Calculated properties

We ran r2SCAN meta-GGA on the (-111) surface of (NH4)6Rb3TlMg9RuF30 [P1] (remark: may be polar) and found that its γ_surf is 0.68 J m⁻².

When Ca₂AuSb (331) [Fm3̄m] is calculated with r2SCAN meta-GGA, the γ_surf is 0.61 J m⁻².

We ran r2SCAN meta-GGA on LuHfTaN₄ (001) [Pnma] and found that its γ_surf is 1.29 J m⁻².

We ran r2SCAN meta-GGA on the (041) surface of SrRhSn4 [Cmcm] and found that its γ_surf is 0.59 J m⁻².

We ran r²SCAN+rVV10 on Ag₃SbSe₄ (101) [I4̄2m] (remark: perhaps lowered by a distortion) and found that its γ_surf is 0.30 J m⁻².

We ran r²SCAN+rVV10 on ordered GaSb₀.₅As₀.₅ (211) [I4̄2d] and found that its γ_surf is 0.82 J m⁻².

When SmOs₂Si₂ (001) [I4/mmm] (another cut) is calculated with r2SCAN meta-GGA, the γ_surf is 1.70 J m⁻².

We ran r2SCAN meta-GGA on Ta₃In (001) [P4/nmm] and found that its γ_surf is 0.34 J m⁻².

When SrCuGa (100) [P2₁3] is calculated with r2SCAN meta-GGA, the γ_surf is 0.91 J m⁻².

When the (0001) surface of HgWSe2 [P63/mmc] is calculated with r²SCAN+rVV10, the γ_surf is 0.24 J m⁻².

We ran r2SCAN meta-GGA on LaY₃Hf₂Ta₂N₁₀ (100) [Pm] and found that its γ_surf is 1.63 J m⁻².

We ran r2SCAN meta-GGA on the (01-18) surface of Sc2Hf3B2C4 [R-3m] and found that its γ_surf is 2.04 J m⁻².

We ran r2SCAN meta-GGA on the (-211) surface of Hf15WO32 [P1] and found that its γ_surf is 1.59 J m⁻².

We ran r²SCAN+rVV10 on the (11-20) surface of MoIn26P26Cl [R3m] and found that its γ_surf is 0.77 J m⁻².

We ran r2SCAN meta-GGA on Zr₅Pt₂In₄ (010) [Pnnm] and found that its γ_surf is 1.53 J m⁻².

We ran r2SCAN meta-GGA on a (010) slab of Ca₄Ga₆O₁₂(O₂) [Cmc2₁] (remark: perhaps lowered by a distortion) and found that its γ_surf is 1.23 J m⁻².